{"formula": "TlGeVI₆", "sg": "No. 149", "xc": "r²SCAN+U+rVV10", "average Bader volume per Tl atom [Å³]": 32.2, "average Bader volume per Ge atom [Å³]": 17.4, "average Bader volume per V atom [Å³]": 12.7, "average Bader volume per I atom [Å³]": 46.4}
{"formula": "AlCu₆Sc", "sg": "No. 200", "xc": "r2SCAN", "mean Bader effective charge QB of Sc [e]": 1.50, "mean Bader effective charge QB of Cu [e]": -0.50, "mean Bader effective charge QB of Al [e]": 1.49}